According to rev-vdW-DF2, the reaction Mo(C6H6)* → Mo(cyclo[CCHCHCHCHCH])* + H* on Mo(321) (remark: this method missed its lab check; an adsorbate's ring lies on the surface, and has nearly left its metal; the barrier may be too low, as DFT didn't follow the whole path) has a transition-state energy relative to the adsorbed reactant of 0.76 eV. According to RPBE//rev-vdW-DF2, acac loss from adsorbed Ru(acac)2(CO)2, giving Ru(acac)(CO)2* and acac*, over Ru(10-15) at a precoverage of 5.9 Al atoms per nm² (1.69 nm² cell, acac: acetylacetonate) (remark: the barrier may be too high, as the path starts above the reactants' lowest state; an earlier saddle may be higher) has a transition-state energy relative to the adsorbed reactant of 0.58 eV and a transition-state energy referenced to the vapor-phase reactant of -0.84 eV. According to RPBE//rev-vdW-DF2, Ir(CH2CHCH2)(CO)3* → Ir(CH2CHCH2)(CO)2* + CO* on CH2CHCH2/Ir(211) (CH2CHCH2 precoverage = 2.2 nm⁻²) (periodic surface cell of 1.82 square nanometres) (remark: it may split as it lands) has a transition-state energy relative to the adsorbed reactant of 0.73 eV. At the optB88-vdW//rev-vdW-DF2 level, the bond scission of adsorbed BH2Cl that gives BH2* and Cl* on rhodium (100) (remark: the same calculation in rev-vdW-DF2 missed its lab check) shows a transition-state energy relative to the adsorbed reactant of 0.02 eV and a transition-state energy referenced to the vapor-phase reactant of -2.05 eV. At the r2SCAN+rVV10//rev-vdW-DF2 level, the reaction Ni(CH2CHCH2)* → Ni(CH2CHCH)* + H* on Al-terminated NiAl(100) (remark: the same calculation in rev-vdW-DF2 missed its lab check) shows a transition-state energy relative to the adsorbed reactant of 0.91 eV. At the RPBE//rev-vdW-DF2 level, the reaction Cu(acac)2* → Cu(CH3C(O)CHC(CH2)O)(acac)* + H* on Al-terminated θ-CuAl2(001) precovered with 16.4 H per nm² (1.83 nm² cell, acac: acetylacetonate) (remark: the surface itself rearranges; the layer rearranges into a higher form than its reference, and a lower one may exist; the barrier may be too high, as the path starts above the reactants' lowest state; may include a further rebuilding of the surface) shows a transition-state energy relative to the adsorbed reactant of 1.99 eV.